orthorhombic HfZrMoTiO8 (P222) (+1.6% axial strain along [010] at fixed cross-section) was studied in GGA-PBEsol, where its maximum atom-resolved spin moment equals 1.101 Bohr magnetons, its strain energy equals 2.903 meV/atom and its uniaxial stress (tension positive) equals 5.403 GPa.
FrKNaAs (P-3m1) was studied in GGA-PBEsol, where its V/N equals 39.1 Å³/atom.
orthorhombic AgCu2O4 (Imma) ((010) in-plane biaxial strain of -1.5%) was studied in PBEsol+DMFT, where its highest long-lived on-site d-electron moment in the paramagnetic (PM) phase equals 0.268 Bohr magnetons, its largest instantaneous d-electron local moment equals 0.849 Bohr magnetons and its quasiparticle mass enhancement equals 1.762.
Pb2Hg3SnS6 (P3m1) (on the lattice of Pb2Cd3SnS6) was studied in GGA-PBEsol, where its average nearest-neighbour interatomic distance equals 2.783 angstrom and its mean distance between the mercury site and the 6 closest atoms equals 2.760 angstrom.